[SCAN] trigonal ordered CdS0.5Se0.5 (11-20) surface (P3m1, No. 156), film 8.4 angstroms in thickness (remark: doubtful: it includes the strain energy of another functional's geometry): surface formation energy = 0.36 J m⁻²